Calculated properties

With AM05, we obtain for Ag2SnSbTe4 in P2/m an average DOS within approximately ±0.2 eV of the Fermi level of 0.272 states/eV per atom.
Calculations on tetragonal Sn2GaZr in I4/mmm with r2SCAN yield an average DOS within approximately ±0.2 eV of the Fermi level of 0.638 states/eV per atom and an average electron speed at the Fermi level of 4.830 10⁵ m/s.
Calculations on monoclinic Cd2ZnCo2La4 in Pm (-3% biaxial strain in the (001) plane) with r2SCAN yield an average DOS within approximately ±0.2 eV of the Fermi level of 0.792 states/eV per atom, a ΔE vs. the undeformed cell of 10.02 meV per atom and a ⟨σ_∥⟩ (tension positive) of -2.000 GPa.
With WC, we obtain for tetragonal Al4Ga3PdCa2 in P-4m2 an average DOS within approximately ±0.2 eV of the Fermi level of 0.340 states/eV per atom.